Calculated properties

1. Cl-terminated Si₀.₅Ge₀.₅(100)-(2×1) (one Cl per dimer atom), Si atom (in SiH3; bonded to 3 H, and to Cl of the surface) of reacted Si2H6 (split into ClH3Si (with Cl from the slab, with no bond to the surface) and SiH3 (on Ge)), coverage 0.82 per nm²: PBEsol ΔSCF on r2SCAN+rVV10 geometries (remark: its lab check passed, but had no case like this; one random arrangement of the alloy; other products may be lower) Si 2p3/2 BE (vs. E_vac of the adsorbate-free surface, one-point calibration to experiment) 106.75 eV, ΔEB(Si 2p3/2) relative to the substrate line 1.38 eV
2. a (001) superlattice of perovskite BaTiO3 and CaTiO3, 1 and 1 cation planes in turn, stress-free, space group Pmm2, pseudocubic axes a ≤ b, single domain at 0 K and fixed strain: DFT-PBEsol (remark: the same calculation in r2SCAN+rVV10 missed its lab check; the cell is polar, so this may be a frozen ferroelectric's response; its symmetry isn't settled) out-of-plane εr between E = ±1 MV/cm 101, field-induced out-of-plane polarization at 1 MV/cm 8.88 μC cm⁻², Wst (1 MV/cm, E ⊥ layers) 4.25 J/cm³